Simulation summary

## fluorinated wurtzite ZnO(10-10), with 11.9 F per nm², reaction Zn(OiPr)2* → Zn vacancy + Zn(OiPr)2(g) at a top Zn atom (originally bonded to 4 F and 1 O), 1.34 nm² cell
ωB97M-V//r2SCAN+rVV10 results
remark: not checked against measurements; the surface is metastable, as it has a lower form
E$_{des}$ of the etch product: 3.71 eV

## the transition state of the gas-phase abstraction Ir(EtCp)(cod) + CH3 → Ir(cyclo[CH2CH2CHCHCH2CHCHCH])(EtCp) + CH4, doublet path; cod: 1,5-cyclooctadiene
ωB97X-D3(BJ) results
magnitude of the imaginary vibrational frequency: 1598 cm-1
sum of Hirshfeld charges on the atoms of the first reactant: 0.04 e
excess of spin-up over spin-down electrons on the first reactant's atoms: 0.46

## CCHCHCHCHCC_ads on ruthenium (10$\bar{1}$5)
rev-vdW-DF2 results
shortest C–Ru bond length between adsorbate and surface: 1.96 Å
maximum C-C bond length within the adsorbate: 1.46 Å

## single Mg atom on freestanding 1T-HfSe$_2$ monolayer with one Se vacancy in the top Se layer, at its adsorption site for approach from above
r2SCAN+rVV10 results
remark: this method missed its lab check
height above the mid-plane of the sheet: 2.07 Å

## C (space group Fd$\bar{3}$m), O at a substitutional site, charge -1, spin 1/2, about Cs symmetry, nucleus: C with 4 C at 1.49 to 1.55 Å, 1.49 Å from the atom with the most spin
hybrid DFT (HSE06) results
A(¹³C) principal value (smallest in magnitude): -18.2 MHz
intermediate-magnitude principal value of the ¹³C hyperfine tensor: -20.6 MHz
principal ¹³C hyperfine coupling constant of largest magnitude: -21.7 MHz
core-polarization correction to the ¹³C Fermi-contact hyperfine coupling: 2.59 MHz

## Mn on the Al site at the coincidence interface between Al$_3$Sc(111) and O-terminated α-quartz SiO$_2$(0001), A = 0.87 nm² per solute, coincidence lattice of 3:4 surface meshes, azimuthal rotation 30°, SiO$_2$ strained by 1.7% and 1.7%
DFT (r2SCAN) results
remark: not checked against measurements; an idealized interface, with no sites tried inside the SiO2; the partner has distorted; a lower structure may exist; the conductor would break within itself first; the fracture surfaces are metastable; the bare oxygen-rich face may have a lower form
E$_{seg}$,FS (substitutional site in bulk Al$_3$Sc, solute on the Al$_3$Sc fracture surface, negative if favourable): -0.02 eV

## the gas-phase reaction [ZrBr4]2 → 2 ZrBr4
CCSD(T)//PBE0-D3(BJ) results
remark: not checked against measurements
heat of dissociation at 298 K: 37.6 kJ mol⁻¹

## CO adsorbed on Co/Si-terminated CoSi(100), 1.17 nm² of surface per periodic cell
optB88-vdW//rev-vdW-DF2 results
remark: not checked against measurements
average adsorption energy per adsorbate at a coverage of 11.9 nm⁻² (negative if bound): -1.03 eV

## amorphous SiOCN with 11% H (modelled as Si40O40N18C10H14), reaction Si-C + H2 → Si-H + H-C of one molecule with one Si-C bond, at one 1.98 Å bond picked for a low transition state, with the attacked Si bonded to 2 O, 1 N and 1 C, and the leaving C to 2 H and 2 Si at angles of 97°, 109° and 140° to the bond
transition-state theory on r2SCAN+rVV10 results
remark: not checked against measurements; the glass is a bond-switching model; other bonds change too; may be several orders of magnitude too high; no tunnelling or back reaction
common logarithm of the rate constant in s⁻¹ at T = 25 °C, given a molecule neighboring the bond: -19.2
lg r at 25 °C (reaction frequency r per bond in s⁻¹, gas uptake equilibrated at 1 bar): -22.7

## 1L-MoS$_2$ after adsorption of 1.4 H/nm², removal of one surface atom as H2S(g), simulation cell with a 1.40 nm² cross-section parallel to the surface
r2SCAN+rVV10 results
remark: not checked against measurements; an upper bound
lowest removal energy found among the sites, with any ligands supplied by the surface: -0.12 eV

## Fe_Ti–V_O pair at a (100)-oriented 180° domain wall of tetragonal PbTiO$_3$, lattice parameters a and b constrained to those of SrTiO$_3$, defect pair with q = +1 at (0.5, 0.5, 0.5) and (0.5, 0.5, 0) in nonpolar parent coordinates, areal pair density 1/(65 Å²), migrating wall held planar
LDA on r2SCAN+rVV10 geometries results
remark: not checked against measurements; the defect partly reverses its neighbours; uncorrected for its images' field, which can attract the wall; may not be converged with the cell's length
ΔE‡ of the domain-wall step through the defect, easier direction: 0.228 eV
domain-wall step barrier through the defect, harder direction: 0.232 eV
E$_a$ for domain-wall motion past the defect (overall, easy direction): 0.560 eV
overall DW propagation barrier across the defect site (harder direction): 0.654 eV

## In-Ga-Zn oxide (amorphous, 1:1:4 metal atomic ratio), Zn atom (neighbours O at 1.92, 1.94 and 2.03 Å; nearest metal Zn at 2.84 Å; 1.9 Å from the defect) at an O vacancy (charge +1; the missing O was bonded to 4 Zn; nearest metals Zn at 1.9 Å, Zn at 2.1 Å, Zn at 2.3 Å, Zn at 3.1 Å and In at 3.5 Å)
DFT (r2SCAN) results
remark: a learned potential made the glass; this form is never the stable one in HSE06
s-orbital spin population in the atom's PAW sphere: 0.037 electrons
p component of the local spin magnetization in the PAW sphere: 0.037 electrons
n$_d$↑ − n$_d$↓ in the atom's PAW sphere: 0.009 electrons

## 3C-SiC (space group F$\bar{4}$3m), Cu atom occupying a C lattice site, 1×10²⁰ cm⁻³ defects in the +3 charge state, Cu displaced on relaxation into an interstitial–vacancy-like pair, without phonon–carrier scattering
PBEsol (partly with r2SCAN force constants) + T-matrix and Boltzmann transport results
remark: the same calculation in r2SCAN missed its lab check on dopants that give free carriers; from a small supercell, whose images affect the defect strongly
average phonon-defect scattering rate at 2 THz due to the mass difference only: 0.29 ns⁻¹
average phonon-defect scattering rate at 3 THz due to the mass difference only: 1.9 ns⁻¹
average phonon-defect scattering rate at 4 THz due to the mass difference only: 9.0 ns⁻¹
average phonon-defect scattering rate at 6 THz due to the mass difference only: 140 ns⁻¹
average phonon-defect scattering rate at 8 THz due to the mass difference only: 95 ns⁻¹
average phonon-defect scattering rate at 12 THz due to the mass difference only: 57 ns⁻¹

## Ba$_3$CrN$_3$ (space group P6$_3$/m), geometry optimized at the r²SCAN level
hybrid DFT (HSE06) results
remark: the structure isn't fully relaxed
Fermi velocity averaged over the Fermi surface: 4.03 ×10⁵ m/s

## gas-phase reaction MnCp(CO)2(NCMe) → MnCp(CO)2 + MeCN, NCMe: acetonitrile
a collision-limit estimate on PBE0-D3(BJ) results
remark: not checked against measurements; a ground state's spin is unsure
log₁₀ of the upper-bound high-pressure-limit rate coefficient in s⁻¹ at 200 °C: 7.2
log₁₀ of the upper-bound high-pressure-limit rate coefficient in s⁻¹ at 300 °C: 9.3
log₁₀ of the upper-bound high-pressure-limit rate coefficient in s⁻¹ at 400 °C: 10.7

## Ni5Ga3 (space group Cmmm), r2SCAN structure, axes c < a < b
DFT (r2SCAN) results
Fermi velocity averaged over the Fermi surface: 4.38 ×10⁵ m/s